DFT results

LuYLa2O6 in P3m1, +1.5% uniaxial strain along [11-20] by hybrid DFT (HSE06) → calculated smallest direct gap 5.130 eV
BaCaTi2O6 in Pm by PBE0+D3(BJ) → calculated smallest direct gap 4.586 eV
CaBrCl in P2/m by hybrid DFT (HSE06) → calculated smallest direct gap 6.271 eV
tin selenide, 2D sheet, on the lattice of GeSe by hybrid DFT (HSE06) → calculated smallest direct gap 1.700 eV